[optB88-vdW//rev-vdW-DF2] elementary step Ir(acac)(CO)2* → Ir(CH3C(O)CC(CH3)O)(CO)2* + H* on NH-precovered Ir(211) (7.7 NH/nm²), 1.82 nm² cell, acac: acetylacetonate (remark: the same calculation in rev-vdW-DF2 missed its lab check on clean surfaces' barriers; it may split as it lands; the barrier may be far too high, as the path may not begin at the reactant's lowest pose): activation energy (E_a) relative to the adsorbed reactant state = 0.76 eV
[PBEsol on HSE06 geometries] baddeleyite (zirconia), V_O–Mg_Zr complex, charge +1, spin 1/2, on the O site with 3 Zr at a mean 2.09 Å, about C1 symmetry, nucleus: Zr with 7 O at 2.09 to 2.34 Å, 3.9 Å from the atom with the most spin (remark: this charge is never the stable one; the sign means little, as η is near 1): e²qQ/h (⁹¹Zr) = -32.1 MHz
[RPBE] Au diffusion in the Cu bulk (remark: the same calculation in r2SCAN missed its lab check): ΔE_sub of Au relative to the most stable Au state there = 0.00 eV, relative energy of the substitutional Au–vacancy pair on Cu sites, referenced to the most stable Au state there = 0.87 eV
[HSE06] 4H-silicon carbide, Sc_Si–P_Si complex, in its lowest form at each charge (remark: not checked against measurements): (+1/0) charge transition level above the VBM at -1.5% hydrostatic volume change = 0.191 eV, (+1/0) charge transition level above the VBM at +1.5% hydrostatic volume change = 0.167 eV, (+1/0) charge transition level above the VBM at -2% biaxial strain in the (001) plane = 0.137 eV, (+1/0) charge transition level above the VBM at +2% biaxial strain in the (001) plane = 0.054 eV, defect level E(+1/0) − E_v in the most stable orientation, uniaxially stressed along [100] to -1% strain = 0.126 eV, defect level E(+1/0) − E_v in the most stable orientation, uniaxially stressed along [100] to +1% strain = 0.136 eV
[HSE06 on r²SCAN geometries] amorphous In-Zn oxide (In:Zn = 2:1), O atom (bonded to 2 In and 2 Zn; 2.70 Å from the defect) at interstitial H (charge -1; as a hydroxyl; nearest metals Zn at 2.4 Å, In at 2.5 Å, Zn at 2.6 Å, In at 2.8 Å and In at 3.1 Å) (remark: such values missed their lab check; a learned potential made the glass; metals trap two of the electrons, and in HSE06 such forms are almost never as stable as charge +1; includes a lasting rearrangement of the glass): ¹⁷O NMR quadrupolar coupling parameter C_Q = 2.00 MHz
[r²SCAN on HSE06 geometries] tetragonal strontium titanate (space group I4/mcm, #140), Au_Ti defect, charge -2, spin 1/2, about C1 symmetry, nucleus: Ti with 6 O at 1.84 to 2.07 Å, 3.87 Å from the atom with the most spin (remark: this charge is never the stable one; some of the distortion may be the host's own): integrated spin magnetization in the atom's Voronoi volume = 0.033 electrons
[HSE06 on r²SCAN geometries] a-Ga-Zn-O (cation ratio Ga:Zn = 1:2), Ga atom (bonded to 4 O; 3.12 Å from the defect) at an O vacancy holding two H (charge 0; as two H on metals; the missing O was bonded to 1 Ga and 3 Zn; nearest metals Ga at 1.7 Å, Zn at 2.2 Å, Zn at 2.4 Å, Zn at 2.5 Å and Zn at 3.3 Å) (remark: such values missed their lab check; a learned potential made the glass; includes a lasting rearrangement of the glass): C_Q(⁷¹Ga) = -12.4 MHz
[binary-encounter-Bethe (BEB) theory on G0W0 levels//ωB97X-D3(BJ)] gaseous GaMe2(OH), name: hydroxodimethylgallium (remark: this method missed its lab check): peak total electron-impact ionisation cross-section = 11.5 Å²
[RPBE//rev-vdW-DF2] the reaction Ti(N(CH3)2)2Cl2* → Ti(N(CH3)2)Cl2* + N(CH3)2* on Si-terminated C54-TiSi2(111) precovered with 5.1 I per nm², 1.36 nm² cell (remark: the surface itself rearranges; only an estimate, as no saddle converged; the reactant is unbound in this method, so this means little): activation energy (E_a) relative to the adsorbed reactant state = 1.58 eV
[RPBE on r²SCAN+rVV10 geometries] a shorted capacitor of polar (Pca21) Hf0.5Zr0.5O2 (001) between Ta-ended TaN(111) electrodes, 8 cation planes thick, ordered alloy, rock-salt TaN strained to fit the film, abrupt single-domain model, polarization counted from cubic fluorite, with 1/2 O removed for each outermost cation at its top interface, polarized away from the top interface (remark: not checked against measurements; an electrode reconstructed; an electrode reconstructed in the reference capacitor): change in electron barrier height at the top interface relative to the stoichiometric interface = 0.24 eV
[LAK on r²SCAN geometries] a-InGaZnO (In:Ga:Zn = 2:3:1), In atom (with a share of the trapped electrons; neighbours O at 2.12, 2.15, 2.23 and 2.42 Å; nearest metal In at 2.95 Å; 1.82 Å from the defect) at an O vacancy with one H 3.4 Å away (charge -1; as H on metal; the missing O was bonded to 2 In, 1 Ga and 1 Zn; the metals nearest to the vacant site are In at 1.5 Å, In at 1.8 Å, In at 2.6 Å, In at 2.8 Å and Ga at 3.4 Å) (remark: such values missed their lab check, which had only other elements; a learned potential made the glass; metals trap two of the electrons, and in HSE06 such forms are almost never as stable as charge +1): C_Q(¹¹⁵In) = 238 MHz, quadrupolar asymmetry = 0.66
[PBEsol] W (space group Im-3m), ordered alloy with Cd on 1 of 16 W sites, neutral W15Cd cell of symmetry Pm-3m, in tension along [100], other stresses relaxed: true stress at 1% elongation = 3.45 GPa, true stress at 2.5% elongation = 8.16 GPa, true stress at 5% elongation = 14.7 GPa, true stress at 7.5% elongation = 19.3 GPa, true stress at 10% elongation = 21.4 GPa, true stress at 12.5% elongation = 21.9 GPa
[HSE06//r²SCAN+rVV10] diamond(100)-(2×1), with one H on each dimer atom, after adsorbing 1.0 O per nm², 1.01 nm² cell (remark: a rebuilt layer, which a real surface needn't reach; r2SCAN+rVV10 missed its lab check on level shifts): change in vacuum level on surface modification, aligned to the potential in the slab interior = 0.27 eV
[PBEsol] Cl diffusion along the coincidence interface of W(001) with TiN(001), matched at 8:9 surface cells, rotated by 45°, TiN strained by -0.2% and -0.2% (remark: the same calculation in r2SCAN missed its lab check; an idealized interface): segregation energy from the energetically most favorable site in bulk tungsten (negative if exothermic) = -3.71 eV
[rev-vdW-DF2] reaction Co(iPr-amd)2* + H* → Co(iPr-amd)* + HiPr-amd* on Si-terminated CoSi2(111), HiPr-amd: N,N'-diisopropylacetamidine, iPr-amd: N,N'-diisopropylacetamidinate (remark: the saddle is only one stage's, and another may be higher; DFT didn't follow the whole path): Co–N distance in the transition state, breaking bond = 2.03 Å, transition-state N–H distance for the bond being formed = 1.38 Å, imaginary frequency of the transition state (magnitude, rigid slab) = 1306 cm^-1, net QTAIM charge on the adsorbate in the transition state = -0.96 e, zero-point energy correction to the forward activation energy = -0.03 eV
[r²SCAN+rVV10] GaN in the flat-layer P6_3/mmc-type hexagonal structure (planarity imposed), with Ca on 8.33% and Zr on 8.33% of cation sites, clamped to the wurtzite phase's (0001) plane at -2% biaxial strain, one quasi-random Ga40Ca4Zr4N48 cell: ECN of N = 3.0, mean N bond length = 1.870 Å
[r²SCAN+rVV10 with spin–orbit coupling] F replacing one Se atom in isolated 1L puckered SnSe (remark: such values missed their lab check): transition level (+/−) above E_v = 0.92 eV, transition level (+/−) below E_c = 0.39 eV, vacuum-aligned ε(+1/-1) = -3.73 eV
[HSE06-D3(BJ)//r²SCAN+rVV10] OH-terminated α-cristobalite SiO2(101) with 4.9 OH nm⁻² as single silanols, reaction Ga-O-H* + SiH(NMe2)3 → Ga-O-SiH(NMe2)2* + HNMe2 (next cycle's ligand exchange; following O-H* + GaMe3 → O-GaMe2* + CH4 and then O-GaMe2* + H2O → O-GaMe(OH)* + CH4 and then O-GaMe(OH)* + H2O → O-Ga(OH)2* + CH4; the grafted Ga is bonded to one O and one OH of the surface), 1.63 nm² cell (remark: not checked against measurements; includes a rearrangement after desorption; the by-product is still bonded; the starting surface has a lower form): desorption energy E_des of the gaseous product = -0.38 eV
[HSE06] cubic Y2O3 (space group Ia-3), Zr on Y's site, charge 0, spin 1/2, on the Y site with 6 O at a mean 2.28 Å, about C3 symmetry, nucleus: Y with 6 O at 2.25 to 2.33 Å, 3.52 Å from the atom with the most spin, mean of 3 alike (remark: hardly checked against measurements for such a metal; the isotropic part lacks core polarization): ⁸⁹Y Fermi contact coupling a_iso = -4.15 MHz, anisotropic ⁸⁹Y hyperfine parameter b (A∥ = a + 2b) = 0.11 MHz
[r²SCAN] a-InGaZnO (In:Ga:Zn = 1:1:4), O atom (bonded to 1 In, 1 Ga and 1 Zn; 3.72 Å from the defect) at an O vacancy with one H 3.4 Å away (charge -1; as H on metal; the missing O was bonded to 1 Ga and 2 Zn; the metals nearest to the vacant site are Zn at 1.6 Å, Zn at 1.7 Å, Zn at 2.1 Å, Zn at 2.2 Å and Zn at 3.3 Å) (remark: such values missed their lab check; a learned potential made the glass; it may ionize in a larger cell; metals trap two of the electrons, and in HSE06 such forms are almost never as stable as charge +1; includes a lasting rearrangement of the glass): ¹⁷O NMR quadrupolar coupling parameter C_Q = 4.91 MHz, quadrupolar asymmetry = 0.33
[r²SCAN+rVV10//rev-vdW-DF2] the reaction SiClN(CH3)2* → N(CH3)2* + SiCl* on Si-terminated Mo5Si3(110) (remark: not checked against measurements): Δ_rE for separately adsorbed species = -0.34 eV
[PBEsol] Si-substituted Pca2₁ Hf0.75Zr0.25O2, 3.12% of cation sites, stress-free, one quasi-random Hf23Zr8SiO64 cell, uniform polarization reversal with oxygen crossing the cation planes, through Pbcm (remark: not checked against measurements): polarization switching barrier = 165.3 meV per formula unit, ΔE(reversed − initial), same dopant site occupancy = -0.9 meV per formula unit, ferroelectric polarization P_s along c, half of the total reversal 2P_s = 72.7 μC/cm²
[r²SCAN+rVV10//rev-vdW-DF2] decomposition of chemisorbed or physisorbed TiI2 to surface-bound TiI and I on Si/Ti-terminated Ti5Si3(0001) (remark: the same calculation in rev-vdW-DF2 missed its lab check; run without spin, with rev-vdW-DF2's change with spin added): activation energy (E_a) relative to the adsorbed reactant state = 0.06 eV
[DD-PBE0 on HSE06 geometries] wurtzite gallium nitride (space group P63mc, #186), F_i–Fe_Ga complex, charge -1, spin 5/2, about Cs symmetry, nucleus: Ga with 4 N at 1.90 to 1.96 Å, 3.2 Å from the atom with the most spin, mean of 2 alike (remark: the isotropic part lacks core polarization): A_iso(⁶⁹Ga) = 4.83 MHz, b(⁶⁹Ga) (axial hf term, A∥ = a + 2b) = 0.81 MHz
[r²SCAN with HSE06 band edges] ordered Ga0.25Al0.75P (space group P-43m, #215), Hf_Al defect, an ordered alloy (remark: a further charge may be stable; this method missed its lab check): highest stable charge state = 1 e, lowest stable defect charge state = 0.00 e
[r²SCAN] amorphous InGaZnO4 generated with a cooling rate of 270 K/ps, O atom (neighbours In at 2.03 Å (which has 5 O), In at 2.07 Å (5 O), In at 2.10 Å (6 O); 2.58 Å from the defect) at an O vacancy with one H 4.6 Å away (charge +1; as H on metal; the missing O was bonded to 1 In and 3 Zn; the metals nearest to the vacant site are Zn at 1.9 Å, Zn at 2.3 Å, In at 2.6 Å, Zn at 2.9 Å and Ga at 3.2 Å) (remark: not checked against measurements; a learned potential made the glass; includes a lasting rearrangement of the glass; without the cell's charged background, about 0.2 eV higher per unit of positive charge; with the core hole its sign may differ): O 1s XPS binding energy shift (initial-state approximation) referenced to the mean of all O sites in the defect-free film = -0.53 eV, O 1s binding energy shift in the initial-state approximation, relative to the same atom without the defect = -1.16 eV
[r²SCAN+rVV10] α-AlF3 (11-20) surface, top Al atom (originally bonded to 5 F) carrying 2 NH3, 1.39 nm² cell (remark: a state may be metastable): atomic charge of Al from Bader analysis = 2.62 e, total Bader charge on the ligands = 0.08 e, displacement of the Al atom toward the vacuum = 0.18 Å, minimum Al-surface bond length = 1.79 Å, remaining back-bond count of the Al atom to the surface = 4
[CCSD(T)//ωB97X-D3(BJ)] gaseous Si(NCO)4, name: tetrakis(isocyanato)silane (remark: not checked against measurements): vertical ionization potential = 11.45 eV, adiabatic ionization energy = 11.00 eV
[r²SCAN+rVV10 on rescaled rev-vdW-DF2 geometries] Si-terminated ZrSi2(021) surface with one Si atom at 5.3 Å depth replaced by Rh, axes c < a < b, Rh relaxes off the site (remark: the same calculation in rev-vdW-DF2 missed its lab check on pure metals): energy to replace one silicon atom with rhodium using the elemental solids as reservoirs = 0.27 eV
[rev-vdW-DF2] BOC(CH3)(CHC(CH3)(O)) surface species on Rh(100): nearest surface Rh distance from adsorbate B = 2.17 Å, nearest surface Rh distance from adsorbate C = 2.09 Å, nearest surface Rh distance from adsorbate O = 2.04 Å, intra-adsorbate B–O bond length = 1.40 Å, maximum O–C bond distance in the adsorbate = 1.44 Å, maximum C–C bond distance in the adsorbate = 1.51 Å
[transition-state theory on r²SCAN+rVV10] amorphous La2Si2O7, reaction Si-O + NH3 → Si-NH2 + H-O of one molecule with one Si-O bond, at one 1.62 Å bond picked for a low transition state, with the attacked Si bonded to 4 O, and the leaving O to 1 Si and 2 La at angles of 85° and 125° to the bond (remark: not checked against measurements; a learned potential made the glass; other bonds change too; may be several orders of magnitude too high; the search is unsure in glasses with a metal; the highest of 3 saddles; includes the molecule's move from another atom, where it may react more easily; a higher saddle may lie on the way; no tunnelling or back reaction): log10 of the rate constant in s⁻¹ from the pre-reaction complex at 25 °C = -12.5
[PBEsol on r²SCAN geometries] amorphous Al2O3 between W(110) electrodes with 6.2 more O per nm², W on Al's site (2.4 Å into the amorphous Al2O3 from the electrode's outer plane; nearest its centre are W at 0.0 Å, O at 1.9 Å and O at 1.9 Å) in a stack (remark: atoms' shifts narrowly missed their lab check; one small model of the interface; the stack has a lower, rebuilt form; includes a wider rearrangement of the stack): defect-induced O 1s BE shift without final-state effects (one atom 1.9 Å from the defect center, 3rd highest signed value of the 3 site types there) = -0.73 eV, defect-induced O 1s core-level binding energy shift (initial-state approximation, single atom at 1.9 Å from the defect centre, 2nd highest in value of 3 groups there) = 0.02 eV, defect-induced initial-state O 1s binding-energy shift for one atom 1.9 Å from the defect center (highest value among 3 site types at that distance) = 0.17 eV, defect-induced initial-state O 1s CLS of a single atom at 2.1 Å from the centre of the defect = -0.03 eV, defect-induced initial-state O 1s CLS of a single atom at 2.5 Å from the centre of the defect = -1.59 eV, defect-induced initial-state W 4f CLS of a single atom at 2.7 Å from the centre of the defect = -0.12 eV